Task: estimate the LAK on r2SCAN geometries result for ZnO (P63mc) with Bi on 6.25% of the Zn sites (2.6×10²¹ cm⁻³) (periodic array of neutral dopants, at the undoped r2SCAN lattice, no spin-orbit coupling) (remark: the same calculation in HSE06 missed its lab check; the mass is rough, as the band is strongly mixed).
Answer: optical effective mass of the electrons 0.749 m_e and unscreened plasma energy 2.21 eV

Task: estimate the HSE06 on r2SCAN geometries result for 3C-SiC (F-43m) with Se on 3.12% of the C sites (1.5×10²¹ cm⁻³) (periodic array of neutral dopants, at the undoped r2SCAN lattice, no spin-orbit coupling) (remark: this method missed its lab check; the mass is rough, as the band is strongly mixed).
Answer: optical effective mass of the electrons 0.382 m_e and unscreened plasma energy 3.30 eV

Task: estimate the r2SCAN result for cubic BN (F-43m) doped with O on 1.56% of the N sites (1.3×10²¹ cm⁻³) (periodically repeated neutral dopants, lattice constants fixed at the undoped r2SCAN values, no SOC) (remark: the same calculation in HSE06 missed its lab check; the mass is rough, as the band is strongly mixed).
Answer: optical effective mass of the electrons 0.430 m_e and unscreened plasma energy 2.07 eV

Q: What does HSE06 on r2SCAN geometries give for diamond (Fd-3m) with As on 1.56% of the C sites (2.8×10²¹ cm⁻³) (periodic array of neutral dopants, at the undoped r2SCAN lattice, no spin-orbit coupling) (remark: this method missed its lab check)?
A: The optical effective mass of the electrons is 0.451 m_e and the unscreened plasma energy is 2.91 eV.